Calculated properties

DD-RSH-CAM gives the point defect Sb_S in galena (PbS) in Fm-3m a nearest-neighbor Sb-Pb distance (charge state -1) of 3.01 Å and a displacement of Sb from the lattice site in charge state -1 of 0.03 Å.
dielectric-dependent range-separated hybrid r2SCAN predicts that substitutional defect Cr_Mo in an unsupported 2H-MoTe2 sheet one monolayer thick (remark: a charge is only barely stable; such values missed their lab check) has a (0/1+) charge transition level above the VBM of 0.12 eV, a (0/1+) charge transition level below the CBM of 1.78 eV and a vacuum-aligned ε(+1/0) of -5.28 eV.
r2SCAN with semicore states gives an O atom (bonded to 5 Zn at 1.92 to 2.47 Å) in amorphous Ga-Zn oxide (Ga:Zn = 1:5) (defect-free, quenched sample 6) (remark: such values missed their lab check; a learned potential made the glass; the sign means little, as η is near 1) an oxygen-17 quadrupolar coupling C_Q of 3.64 MHz.
PBEsol ΔSCF on HSE06 geometries gives a Hf atom (bonded to 6 O at 1.99 to 2.23 Å; 5.5 Å from the defect's centre; 1.0 Å into the amorphous HfO2 from the interface) at a Ga vacancy with added 2 H (charge -1; 4.0 Å into the amorphous InGaZnO4 from the interface) in a stack of a-HfO2 on a-InGaZnO4 (remark: atoms' shifts narrowly missed their lab check; one small model of the interface; includes a wider rearrangement of the stack; the passivant doesn't stay bonded at the defect; the frozen core made Hf's shifts 21% too large in test molecules) a ΔEB(Hf 4f) relative to the same atom in the defect-free system of -0.79 eV, a ΔEB^initial(Hf 4f) vs. the same atom without the defect of -0.85 eV and a final-state component of the Hf 4f CLS vs. the same atom in the defect-free cell of 0.06 eV.